DFT results

Crystal & Symmetry & System & Theory & Remark & Enthalpy of formation [eV per atom] \\
\hline
Nb2CoAl4 & Cm & spins ferromagnetic & HSE06 & doubtful: it includes the strain energy of another functional's geometry & -0.33 \\
F8 Ga2 Ti1 & #12 & - & r²SCAN & - & -3.03 \\
ordered Ni₅Al₀.₅Ga₀.₅As & #139 & - & r²SCAN & - & -0.33 \\
Ge6 Ni6 Ti1 & #191 & - & r²SCAN & - & -0.30 \\
Ir6Al5Si & Cmmm & - & SevenNet-l3i5 (machine-learned potential) & - & -0.87 \\
Cu3 Nb4 Rh1 & #47 & - & PET-OMat-S (machine-learned potential) & - & -0.04 \\
Bi1 F6 In1 & #143 & - & PBEsol & doubtful: it relaxed to a cell whose proportions differ from the given one's by over 8% & -2.43 \\
LiNaTa2O6 & Amm2 & - & LAK & doubtful: it includes the strain energy of another functional's geometry & -2.96 \\
MgCdZn4Te6 & P3m1 & - & SevenNet-l3i5 (machine-learned potential) & - & -0.54 \\
As1 Au1 Cs2 & #63 & - & r²SCAN & - & -0.63 \\
ordered Sn₂NTe₀.₅Se₀.₅ & #187 & - & LDA & - & 0.21 \\
Cs1 S2 Y1 & #166 & - & RPA@r²SCAN & - & -2.25 \\
RbAlAsH & P63mc & - & LDA & - & -0.51 \\
Pb4GeS2Se3 & R-3m & - & PBEsol & - & -0.48 \\
ordered In₀.₇₅Al₀.₂₅Sb & #12 & C2/m order with 46% unlike pairs & PBEsol & - & 0.02 \\
Ba2 O1 P2 Sc2 & #139 & - & r²SCAN & - & -1.91 \\
Ge1 Ni1 Pd1 & #129 & - & r²SCAN & - & -0.44 \\
Nb10 Si7 & #162 & - & PBEsol & - & -0.69 \\
Al5 Ga1 Pd3 Ru3 & #35 & - & PET-OMAD-S (machine-learned potential) & - & -0.80 \\
Ni3 Ru1 Y4 & #139 & I4/mmm order with 42% unlike pairs & r²SCAN+rVV10 & - & -0.34 \\
Cs1 In1 Se2 Zn1 & #67 & - & LDA+SOC & - & -0.62 \\
Al2 As2 In1 N1 & #156 & - & LDA & doubtful: it includes the strain energy of another functional's geometry & -0.33 \\
Fe1 In5 Ru4 & #123 & - & SevenNet-l3i5 (machine-learned potential) & - & 0.12 \\
Cu1 Ga1 Mg1 Ti1 & #47 & - & PET-OMat-S (machine-learned potential) & - & -0.20 \\
ordered La₂Ni₃AuSi₀.₅Ge₃.₅ & #121 & - & r²SCAN+rVV10 & - & -0.72 \\
Ti2GaN & R-3m & - & MACE-MPA-0 (machine-learned potential) & - & -1.21 \\
Co2 Li1 Sc4 & #166 & - & PBEsol & - & -0.14 \\
O6 Si2 Sn1 & #21 & C222 order with 33% unlike pairs & SCAN & doubtful: it includes the strain energy of another functional's geometry & -2.49 \\
Fe1 Ir3 Nb2 & #65 & - & TM & doubtful: it includes the strain energy of another functional's geometry & -0.45 \\
C2 Hf3 N2 Nb1 & #160 & - & PET-OMat-S (machine-learned potential) & - & -1.29 \\
Fe7InCN & P4/nmm & - & MACE-MPA-0 (machine-learned potential) & - & 0.05 \\
C₆H₃I₂NO₃ & #2 & - & r²SCAN+D3(BJ) & - & -0.17 \\